Calculated properties

Compound; Space group; System; Theory; Remark; Result
amorphous Al2O3 with 7.2 OH per nm²; -; reaction O-H* + HfI4 → O-HfI3* + HI, 1.11 nm² cell; rev-vdW-DF2//r²SCAN+rVV10; "r2SCAN+rVV10 missed its lab check on barriers; a higher saddle may lie on the way; a lower path may exist; includes a surface proton's move; one patch of a glass that a learned potential made; other bonds change too; the slab has a lower form"; barrier height measured from the adsorbed state 0.78 eV
beta-Si3N4; #176; O–O complex (O_{i}–O_{i}), charge -2, on the N site with 3 Si at 1.73 to 1.74 Å, atom: O with 3 Si at 1.67 to 2.00 Å, part of the defect; HSE06 ΔSCF on r²SCAN geometries; such values missed their lab check; O 1s BE shift referenced to the oxygen-on-nitrogen defect with charge +1 -4.48 eV
Ta2C; #164; Cu_{i} migration; PBEsol on r²SCAN geometries; not checked against measurements; "migration barrier within the (001) plane 3.29 eV; upper bound on the migration barrier for three-dimensional diffusion 4.44 eV; dissolution energy of Cu at the rate-limiting saddle point (reference: bulk copper) 7.33 eV"
HgCd2; I4/mmm; r2SCAN structure; r²SCAN + SOC; -; average carrier speed at the Fermi level 13.5 ×10⁵ m/s
adlayer of atomic O on Al-terminated γ-TiAl(110); -; 1.37 nm² cell; rev-vdW-DF2; lies above a mixture of thinner and denser layers in rev-vdW-DF2; "work function Φ at 2.2 nm⁻² 4.17 eV; mean Bader partial charge summed over each adsorbate, at 2.2 adsorbates per square nanometer -1.62 e; work function Φ at 4.4 nm⁻² 4.11 eV; mean Bader partial charge summed over each adsorbate, at 4.4 adsorbates per square nanometer -1.63 e"
transition state of the gas-phase protolysis Ru(C2H5)Cp(CO)2 + CH3CH(CH3)OH → Ru(CH3CH(CH3)O)Cp(CO)2 + C2H6; -; singlet path; ωB97X-D3(BJ); -; "breaking Ru–C bond length 2.37 Å; breaking-bond Ru-C MBO 0.47; breaking H–O bond length 1.38 Å; breaking-bond H-O MBO 0.29; forming Ru–O bond length 2.18 Å; Mayer bond order of the developing ruthenium–oxygen bond 0.38"
Ru(0001) with a quarter monolayer of atomic oxygen adsorbed at hcp hollows in a (2×2) arrangement; -; C atom (bonded to 2 C and N) of intact adsorbed aniline, coverage 0.99 per nm²; PBEsol ΔSCF on r²SCAN+rVV10 geometries; its lab check passed, but had no case like this; binding energy Eb of the carbon 1s level with respect to the Fermi energy after calibration to one experimental line 285.42 eV
aqueous cleavage of the Si-Si bond of SiH(OH)-SiH2 in the ring SiH(OH)(SiH2)3 (a cluster model of amorphous silicon) by water; -; 3 further explicit waters, in pure water, direct path with no adduct; ωB97M-V/C-PCM//B3LYP-D4; "this method missed its lab check; the change with temperature is unreliable"; "log₁₀(k_TST/s⁻¹) per bond (pure H₂O, 80 °C) 1.6; log₁₀(k_TST/s⁻¹) per bond (pure H₂O, 160 °C) 2.2"
Mo; Im-3m; under a constant hydrostatic pressure of 4 GPa, in tension along [111], other stresses relaxed, stress and strain counted from the hydrostatic state; RPBE; -; "tensile Cauchy stress σ at a strain of 15% 24.8 GPa; tensile Cauchy stress σ at a strain of 17.5% 27.3 GPa; tensile Cauchy stress σ at a strain of 20% 29.4 GPa; tensile Cauchy stress σ at a strain of 22.5% 30.7 GPa; tensile Cauchy stress σ at a strain of 25% 30.4 GPa; tensile Cauchy stress σ at a strain of 27.5% 29.7 GPa"
unpassivated clean Al0.25Ga0.75N(10-10) surface; -; "reaction NH3(g) → NH2* + H* (dissociative adsorption; NH2 goes to the Ga atom and H to the N atom) at two bonded surface atoms (bare Ga and bare N), 1.29 nm² cell"; r²SCAN+rVV10; "this method missed its lab check on barriers; one random arrangement of the alloy"; "apparent activation energy (TS relative to the separated reactants) -0.83 eV; reverse barrier height Eb,rev 1.31 eV"
amorphous SiO2 with 4.1 OH per 100 Å² of surface; -; "reaction O-H* + HfCp2Cl2 → O-Hf(C5H5)Cl2* + CpH (HfCp2Cl2 = dichlorobis(cyclopentadienyl)hafnium) at a full inhibitor layer of bis(dimethylamino)dimethylsilane (bound by SiMe2(NMe2)2 + H* → SiC4H12N* + C2H7N; 2.1 per nm²), less one molecule per cell,, 1.45 nm² cell"; optB88-vdW//r²SCAN+rVV10; "not checked against measurements; one patch of a glass that a learned potential made; the reference layer relaxed to a lower form; the slab has a lower form"; "apparent barrier (transition state vs. separated reactants) 0.33 eV; barrier height measured from the adsorbed state 1.45 eV; change in transition-state energy on inhibition, inhibited minus uninhibited, most favourable site on each surface 0.42 eV; energy of the adsorbed products relative to the separated reactants -1.30 eV; overall energy change of reaction from isolated reactants to isolated products -0.72 eV"
amorphous TiO2 with 4.1 OH per 100 Å² of surface; -; "MoCl5 adsorbed on a full inhibitor layer of trimethoxy(propyl)silane (bound by Si(nPr)(OMe)3 + H* → SiC5H13O2* + CH4O; 2.0 per nm²), 1.46 nm² cell"; transition-state theory on rev-vdW-DF2//r²SCAN+rVV10; "not checked against measurements; one patch of a glass that a learned potential made; with estimated vibrations"; "Arrhenius Ea for molecular desorption at 400 °C 0.54 eV; log10 of the first-order rate constant for molecular desorption in s⁻¹ at 250 °C 11.3; log10 of the first-order rate constant for molecular desorption in s⁻¹ at 400 °C 12.5; log10 of the first-order rate constant for molecular desorption in s⁻¹ at 550 °C 13.2"
an isolated pair of neutral Co and Se atoms; -; lowest electronic state found, relative to the separate atoms; scalar-relativistic Hartree-Fock; not checked against measurements; "interaction potential at an internuclear distance of 0.6 Å 821.3 eV; interaction potential at an internuclear distance of 0.7 Å 480.3 eV; interaction potential at an internuclear distance of 0.8 Å 286.5 eV; interaction potential at an internuclear distance of 0.9 Å 173.0 eV; interaction potential at an internuclear distance of 1 Å 106.0 eV; interaction potential at an internuclear distance of 1.1 Å 66.33 eV"
gaseous Bi(vinyl); -; name: vinylbismuth; ωB97M-V without VV10//ωB97X-D3(BJ); -; magnitude of the dipole moment 0.05 D
Ir(CH2CHCH2)* + H* → Ir* + CH3CHCH2* on the Si-terminated IrSi(011) surface (lattice parameters b < a < c); -; -; harmonic transition-state theory on rev-vdW-DF2; "this method missed its lab check on barriers; the saddle is only one stage's, and another may be higher; the barrier may be far too high, as the path may not begin at the reactant's lowest pose; DFT didn't follow the whole path"; "log10 k_fwd (s⁻¹ per site, unit coverages) at 200 °C -6.5; log10 k_fwd (s⁻¹ per site, unit coverages) at 300 °C -3.0; log10 k_fwd (s⁻¹ per site, unit coverages) at 400 °C -0.6; log10 of the backward rate constant in site⁻¹ s⁻¹ at 300 °C and unit coverages 6.2"
reaction Ta(CH3)2* + H* → Ta(CH3)* + CH4* on Al-terminated Al3Ta(110); -; -; rev-vdW-DF2; "this method missed its lab check; a lower minimum lies just before the saddle"; barrier height from the separately adsorbed reactants 0.73 eV
VN; #187; Co diffusing by the vacancy mechanism, on V's site, paired with a vacancy of V; DFT (r2SCAN); -; "Bader charge on Co in the most stable configuration 0.88 e; magnetic moment of the cobalt atom in the minimum-energy configuration 1.87 μB; ground-state relaxation volume -2.2 Å3; closest Co-N contact in the lowest-energy structure 2.10 Å; closest Co-V contact in the lowest-energy structure 2.60 Å"
the gas-phase dissociation Mo(NH2)4⁺ → Mo(NH2)3⁺ + NH2; -; -; ωB97M-V//ωB97X-D3(BJ); not checked against measurements; E_diss at 0 K 3.79 eV
Si3N4 on polar-face Al0.25Ga0.75N; -; "N atom (bonded to 3 Ga at 1.86 to 1.88 Å; 4.0 Å from the defect's centre; 0.8 Å into the Al0.25Ga0.75N from the interface at the N face (000-1) of Al0.25Ga0.75N) at a Si dangling bond (backed by three N) (charge -1; 1.0 Å into the amorphous Si3N4 from the interface at the N face (000-1) of Al0.25Ga0.75N) in a stack"; r²SCAN ΔSCF on HSE06 geometries; "atoms' shifts narrowly missed their lab check; one small model of the interface"; shift in the nitrogen 1s core-electron binding energy from its mean inside the pristine Al0.25Ga0.75N -1.10 eV
gaseous FeF2(CO)2⁺; -; sextet, cation of: dicarbonyldifluoroiron; PBE0-D3(BJ)//ωB97X-D3(BJ); a ground state's spin is unsure; Eel(quartet) − Eel(sextet) 0.04 eV
Bernal-stacked bilayer BN in the parallel Ab Bc configuration; -; sites lettered from the bottom, anions in capitals; HSE06 on r²SCAN+rVV10 geometries; "not checked against measurements; the conduction edge is a shallow state that may depend on the vacuum's width"; "E_CBM at Γ w.r.t. the vacuum above the top surface -0.759 eV; layer-resolved CBM weight (layer 1, numbered bottom to top) 43 %; layer-resolved CBM weight (layer 2, numbered bottom to top) 57 %"
low-density amorphous InGaZnO4 (4.75 g/cm³); -; "Zn atom (bonded to 5 O; 2.43 Å from the defect) at interstitial H (charge +1; as a hydroxyl; nearest metals Zn at 2.3 Å, Zn at 2.4 Å, In at 2.6 Å, Zn at 2.7 Å and Ga at 2.9 Å)"; DFT (r2SCAN); "such values missed their lab check; a learned potential made the glass"; "⁶⁷Zn C_Q -16.2 MHz; electric field gradient asymmetry parameter 0.88"
Os2Al3-structured Ru2Al3(110) on both sides of 8 O atoms per square nanometre; -; listed from the bottom up, close-packed rows parallel; DFT (r2SCAN); "an idealized interface; a lower structure may exist"; net areal charge of the O from Bader (QTAIM) partitioning -14.3 e/nm²
Ti2CN; I41/amd; interstitial W, an ordered alloy; optB86b-vdW on r²SCAN geometries; "not checked against measurements; it pushes an atom of Ti off its site"; heat of solution of W from bulk tungsten 10.24 eV